Computed values

wurtzite GaN, manganese dopant on a gallium site (MnGa), charge +2, spin 1, about C3v symmetry, nucleus: Ga with 4 N at 1.94 to 1.97 Å, 6.08 Å from the atom with the most spin, mean of 6 alike | HSE06 (remark: the isotropic part lacks core polarization) | isotropic hf interaction constant a of ⁶⁹Ga 1.41 MHz | ⁶⁹Ga anisotropic hyperfine parameter b (A∥ = a + 2b) 0.07 MHz